Simulation summary

bare cubic TaN(100), distorted, surface Ta atom (bonded to 5 N, and to I of the adsorbate; 0.6 Å below the adsorbate-free surface's top heavy atom; one of 4 alike) beside reacted SiI4 (split into I2Si (on Ta) and 2 × I (on Ta)), coverage 0.65 per nm² / r2SCAN ΔSCF on r2SCAN+rVV10 geometries (remark: its lab check passed, but had no case like this; the thin slab distorts; the surface is metastable, as it has a lower form; the slab is probably too thin, so it may be 0.4 eV off; other products may be lower) / Ta 4f7/2 relative binding energy (substrate line set to zero): -0.06 eV / Ta 4f7/2 BE shift from the substrate line (initial-state part only): -0.13 eV / ΔBE_final(Ta 4f7/2) vs. substrate peak: 0.07 eV
amorphous Ta₂O₅ surface with OH at an areal density of 4.7 nm⁻², surface Ta atom (bonded to 6 O; 3.8 Å below the adsorbate-free surface's top heavy atom) beside the adsorbed product of the step O-H* + O-Ta(NtBu)(NEt2)2* → (O)2Ta(NtBu)(NEt2)* + HNEt2 (earlier: Ta(NtBu)(NEt2)3 binds at O-H and loses NEt2 as HNEt2), adsorbate coverage of 0.79 per nm² / PBEsol ΔSCF on r2SCAN+rVV10 geometries (remark: its lab check passed, but had no case like this; one small patch, and a learned potential made the glass; the surface is metastable, as it has a lower form; the product may have lower forms; less sure for a transition metal in a compound) / Ta 4f7/2 relative binding energy (substrate line set to zero): -0.07 eV